First-principles data

Formula, Space group, System, Functional, "Calculated direct gap Eg,dir [eV]"
Sn3PbO8, Immm, -, r²SCAN, 0.822
alpha-Bi2SeO5, "Aem2, no. 39", +3% equibiaxial strain in (010), rVV10, 2.924
Na2SiSe3, "Cmc2_1, no. 36", "(001) in-plane biaxial strain of +1%, no out-of-plane cell relaxation", GLLB-SC, 4.394
Ag2PdO2, "Immm, no. 71", -2% equibiaxial strain in (010), r2SCAN+rVV10, 1.015
Ge6Se5Te, "C2/m, no. 12", at 2 gigapascals, r2SCANh, 0.262
ordered Zn0.6Hg0.4S0.8Te0.2, "Imm2, no. 44", -, HSE, 0.852
ordered Cd0.4Zn0.6S0.6Se0.4, "R3m, no. 160", [0001] axis strained uniaxially by +0.8%, PBE0, 2.925
Mg2AlVO6, "R3, no. 146", -, TM, 2.160